First-principles data

Task: estimate the DFT-r2SCAN result for SrMg2Ag2 (space group I4/mmm) (on the lattice of SrMg2Zn2).
Answer: DOS near EF (about ±0.2 eV) 0.497 states/eV per atom